Simulation summary

tetragonal SiS2 (#122), anion: S | HSE06 | hydrolysis reaction energy ΔE for H2S generation: -1.10 eV per H₂O